Computed values

formula, symmetry, method, result
Cs2PaMo3O12, #166, DFT-r2SCAN, magnetic polarization J 0.039 T; spin polarisation at the Fermi level 85 %
ScMgGe2, #123, DFT-r2SCAN, spectral width of the hyperbolic regime 0.00 eV; absorptive part ε_2 of the interband dielectric function averaged from 800 to 2500 nm 37
La2Sb2TeS, #99, r²SCAN+rVV10, reflectivity (450 nm) 31 %; reflectivity (550 nm) 30 %; reflectivity (633 nm) 34 %; reflectivity (650 nm) 37 %
MgVP2O7, #2, r²SCAN+U, C11 244 GPa; C12 42.5 GPa; C13 43.3 GPa; C22 178 GPa; C23 44.0 GPa; C33 158 GPa
Rb2NaAgBr4, #74, r²SCAN+rVV10, hole effective mass along b 1.0 m₀; hole effective mass along the a axis 3.6 m₀; hole effective mass along [001] 21 m₀
MnAu7In2Sb2, I4/mmm, DFT-r2SCAN, mean Mn Bader volume 11.2 Å^3; mean Au Bader volume 22.3 Å^3; mean In Bader volume 24.5 Å^3; mean Sb Bader volume 25.5 Å^3
RbHSO4, P21/c, DFT-r2SCAN, occupation n_2p per O atom 4.9; occupied O 2p band centre relative to the VBM -2.70 eV
K2ZrS3, Cmcm, r²SCAN+rVV10, occupation n_3p per K atom 6.0; occupied K 3p band centre relative to the VBM -13.23 eV; occupation n_4d per Zr atom 2.7; occupation n_3p per S atom 4.9; occupied S 3p band centre relative to the VBM -1.73 eV
C19H11NO2RuS, #2, r²SCAN+rVV10 shifted to the HSE06 gap, long-wavelength refractive index 2.01; high-frequency dielectric constant 4.02; n at 589 nm 2.11; zero-frequency electronic birefringence Δn(0) 0.396; Δn(589 nm) 0.473; Abbe coefficient 12
CaLa2Fe3O9, #62, r²SCAN+U, energy above the hull (EAH) 3 meV/atom; crystallographic density D_x 5.93 g cm⁻³
AgBi2SnS5, #36, r²SCAN+rVV10, bulk resistivity times mean free path along the axis where the product is largest 167 ×10⁻¹⁶ Ω m²
ScRuRhSi, #216, DFT-r2SCAN, mean atomic volume 14.1 Å³ per atom
La2C2Cl, C2/c, DFT-r2SCAN, C46 -11.5 GPa
PrAg2Ge2, #139, DFT-r2SCAN, "abs. cross section per particle volume (small sphere in water, 400–700 nm) 17 μm²/μm³; abs. cross section per particle volume (small sphere in water, 700–1350 nm) 6.4 μm²/μm³"
CrVO4-type TiPO4, Cmcm, DFT-HSE06, computed band-gap energy 3.17 eV
Ti3MoGa4, #31, DFT-r2SCAN, mean Ti Bader volume 11.4 Å^3; mean Mo Bader volume 18.7 Å^3; mean Ga Bader volume 17.5 Å^3